Calculated properties

formula, theory, remark, result
"c-BN (100)/GaAs (100) interface, coincidence cell 2", r2SCAN+rVV10 with HSE06 band edges, -, valence offset (film less substrate) -2.61 eV; conduction offset (film less substrate) 1.88 eV
K₂HgO₂ (001)/monoclinic Ga₂O₃ (100) interface, r2SCAN+rVV10 with HSE06 band edges, -, valence offset (film less substrate) 2.21 eV; conduction offset (film less substrate) 1.33 eV
Cu (001) in contact with NaTaO₃ (120), r2SCAN+rVV10, this method failed a lab check: a work of adhesion's change between two substrates, work of separation 0.780 J/m²; work of adhesion (at most twice the metal's surface energy) 0.783 J/m²; contact angle 128 degrees
Mg₂PN₃ (100)/monoclinic Ga₂O₃ (100) interface, r2SCAN+rVV10 with HSE06 band edges, -, valence offset (film less substrate) 2.79 eV; conduction offset (film less substrate) 3.77 eV